(010)-oriented AsLaS surface (Pnma), thickness t = 3.9 Å by DFT (PBEsol) (remark: doubtful) -> electron work function 4.78 eV
(010)-oriented Al5BaPd2 surface (Immm), thickness t = 18.3 Å by r2SCAN+SOC -> near-Fermi-level density of states (DOS, window half-width ≈ 0.2 eV) 0.359 states/eV per atom
Cu4Ni2SbSn7 (Pm) by r2SCAN meta-GGA (remark: doubtful: it includes the strain energy of another functional's geometry) -> mixing energy relative to NiCu2Sn4 and NiCu2Sb4 in the R-3m structure 6.625 meV atom⁻¹
Ag15BiIn4 (P4/mmm), neutral silver vacancy (V_Ag) (site 2 of 6), 40-atom host supercell, chemical potentials taken from the elemental phases by OFR2 (remark: doubtful: it includes the strain energy of another functional's geometry) -> defect formation enthalpy ΔHf 0.62 eV
(110)-oriented AsGa2P surface (Pca21), thickness t = 9.6 Å by HSE06 hybrid DFT -> ionization potential 5.19 eV
IrNb2Ta2 (Fmmm) by DFT (PBEsol) (remark: doubtful: it relaxed to a cell whose proportions differ from the given one's by over 8%) -> cell volume per atom 16.8 Å3/atom
(010)-oriented Ni3Pt surface (C2/m), thickness t = 5.2 Å by DFT (PBEsol) -> near-Fermi-level density of states (DOS, window half-width ≈ 0.2 eV) 1.928 states/eV per atom, spin polarization ratio near the Fermi energy -78.14 %, maximum atom-resolved spin moment 0.852 Bohr magnetons
LiZrSe2 (P-3m1), (11-20) surface, 11.0 Å film by r2SCAN meta-GGA -> average distance from each atom to its closest neighbor 2.620 Å, slab thickness between the outermost nuclei 9.786 Å, separation of the closest pair of atoms 2.557 Å